| formula | space group | system | functional | remark | result | measured |
|---|---|---|---|---|---|---|
| CH3CCC(CH3)O* → CH3CCCCH3* + O* on Mo(110) | - | - | rev-vdW-DF2 | - | r(C···O) of the scissile bond in the transition structure 1.80 Å; modulus of the imaginary harmonic frequency of the transition structure on a rigid slab 407 cm-1; transition-state net Bader charge of the adsorbate -1.89 e; ΔZPE‡ (forward) -0.05 eV | - |
| gaseous NbCl5(AsH3) | - | name: (arsine)pentachloroniobium | ωB97X-D3(BJ) | - | Hirshfeld partial charge on niobium 0.66 e; lowest Cl Hirshfeld atomic charge -0.19 e; most positive stockholder (Hirshfeld) charge of any Cl atom -0.13 e; Hirshfeld charge on the arsine ligand 0.23 e | - |
| θ-CuGa2 | - | - | PBEsol | - | lattice parameter along the a axis 2.802 Å; unit cell dimension c 5.747 Å | a = 2.83, c = 5.839 Å (θ, tetragonal) |
| a free-standing (100) film of 6 cation layers cut from antipolar orthorhombic (Pbca) Hf0.5Zr0.5O2 | - | indexed on a 10.0 × 5.2 × 5.1 Å cell, Hf and Zr in alternate planes, in-plane lattice relaxed, with areas as cut, bare | r2SCAN+rVV10 | not checked against measurements | mean bond length in cation plane 1 from each surface, averaged over both sides 2.080 Å; mean bond length in cation plane 2 from each surface, averaged over both sides 2.139 Å; mean bond length in cation plane 3 from each surface, averaged over both sides 2.146 Å | - |
| gas-phase dissociation CoCp(C2H4)⁺ → CoCp⁺ + C2H4 | - | - | ωB97M-V//ωB97X-D3(BJ) | not checked against measurements | reaction energy for dissociation at 0 K 1.71 eV | - |
| cubic yttrium oxide | Ia-3 | manganese-for-yttrium substitution, 8a site, 6-fold coordinated by O, average neighbour distance 2.28 Å, with elemental reservoirs | rev-vdW-DF2 with HSE06 band edges | not checked against measurements | defect formation energy E^f for a mid-gap Fermi level 5.79 eV; favored charge state for the Fermi level at the gap center 0.00 e | - |
| gas-phase oxidative addition of HCl to Rh(acac) to give RhH(acac)Cl | - | acac: acetylacetonate | ωB97X-D3(BJ) | - | Cl···H separation in the product after cleavage of this bond 2.73 Å; Mayer bond order of the broken Cl-H bond in the product 0.02; new Rh–Cl bond length in the product 2.25 Å; Mayer bond order of the new Rh-Cl bond in the product 0.93; new Rh–H bond length in the product 1.49 Å; Mayer bond order of the new Rh-H bond in the product 0.96 | - |
| gaseous Pb(OEt)2 | - | - | PBE0-D3(BJ) | - | closest Pb-O separation between the central atom and its ligands 2.068 Å; upper end of the range of central Pb to ligand O distances 2.091 Å; central Pb atomic charge from intrinsic atomic orbitals 0.96 e; central-atom Pb charge from Bader charge analysis 1.24 e | - |
| polar Pca2₁ phase of ZrO2 with 3.12 cat.% Ca and compensating vacancies on 1.56% of O sites | - | (111) thin film, in-plane biaxial strain -1%, one Zr31CaO63 quasirandom supercell, homogeneous ferroelectric switching along the Pbcm path in which O²⁻ penetrates the cation planes | LDA | not checked against measurements | ferroelectric switching barrier 130.1 meV per formula unit; ΔE between final and initial polarization states, E_final − E_initial, with dopants kept on their original sites 0.0 meV per formula unit; ferroelectric polarization Ps along c, half of the total reversal 2P_s 64.6 μC/cm2 | - |
| indium zinc oxide (amorphous, 1 In per 1 Zn) | - | Zn atom (neighbours O at 1.94, 1.95, 1.97 and 2.03 Å; nearest metal Zn at 2.82 Å; 4.09 Å from the defect) at interstitial H (charge 0; as H on metal; nearest metals Zn at 1.7 Å, In at 2.1 Å, Zn at 2.4 Å, Zn at 2.9 Å and In at 3.0 Å) | HSE06 on r2SCAN geometries | a learned potential made the glass; the structure isn't a minimum in HSE06; the isotropic part lacks core polarization; this form is never the stable one in HSE06 | A_iso(⁶⁷Zn) 2.7 MHz; ⁶⁷Zn HFC tensor principal value of least magnitude 0.9 MHz; intermediate-magnitude principal component of the zinc-67 hyperfine interaction 1.8 MHz; largest-magnitude ⁶⁷Zn A-tensor principal component 5.4 MHz | - |
| Si0.5Ge0.5(100)-(2×1), with one F on each dimer atom | - | etch step (*Ge)2GeF2 + HF(g) → (*Ge)GeF3 + *GeH (HF breaking the Ge-Ge back bond; once the site has reacted with 1 F2), 1.22 nm² cell | HSE06-D3(BJ)//r2SCAN+rVV10 | not checked against measurements; one random arrangement of the alloy | ΔE_ads before reaction (negative if bound) -0.43 eV; ΔE_rxn (separated reactants → product) 0.13 eV | - |
| wurtzite CoO(0001) with 5.7 bridging OH per nm² (a model of cobalt's native oxide) | - | reaction MoCl5 → MoCl4* + Cl* at a full inhibitor layer of butanethiol (bound by BuSH + OH* → C4H9S* + H2O; 5.7 per nm²), 1.40 nm² cell, gas at 10 Pa | transition-state theory on rev-vdW-DF2//r2SCAN+rVV10 | not checked against measurements; a higher saddle may lie on the way; a surface atom is drawn up, over an unknown barrier; from a constrained structure, not a true saddle; its electronic state is in doubt; other bonds change too; the product can fall back, so it assumes a further step that takes 1 s; the top may be a constrained point on the way into the layer; this method nearly closes the oxide's gap; with estimated vibrations | log₁₀ of the net reaction rate per surface site (s⁻¹) at 250 °C, side reactions ignored -15.7; log₁₀ of the net reaction rate per surface site (s⁻¹) at 400 °C, side reactions ignored -12.2; log₁₀ of the net reaction rate per surface site (s⁻¹) at 550 °C, side reactions ignored -11.2 | - |
| gaseous BH(OH2) | - | name: aquahydridoboron | B2GP-PLYP-D3(BJ)//ωB97X-D3(BJ) | not checked against measurements; a structure keeps a stray imaginary mode; the neutral has a lower form | vertical IP 6.99 eV; IE_ad 6.46 eV | - |
| CH4 on a Si(100)-(2×1) slab whose dimer atoms each carry one F | - | molecularly adsorbed at 0.85 per nm² | r2SCAN+rVV10 | - | nearest nonbonded approach of adsorbate C to surface F 3.06 Å; largest change in d(C–H) from the free to the adsorbed molecule 0.005 Å | - |
| gas-phase reaction HfCl4 + cyclo[OSiH2OSiH2OSiH2] → Hf(OSiH2OSiH2OSiH2Cl)Cl3 | - | second reactant: a molecular model of a siloxane ring of three Si; surface modeled: silica | PW6B95-D3(BJ)//ωB97X-D3(BJ) | not checked against measurements | 298 K activation enthalpy for the singlet channel measured from the separated-reactant asymptote 37.2 kJ/mol | - |
| low quartz (silica) | - | aluminum–nitrogen defect pair (Al_Si–N_O), net charge 0, spin quantum number 1, approx. C1 local symmetry | HSE06 | - | total spin population on the Al atoms 0.00 electrons; total spin population on the N atoms 1.80 electrons; total spin population on the O atoms 0.19 electrons; total spin population on the Si atoms 0.01 electrons | - |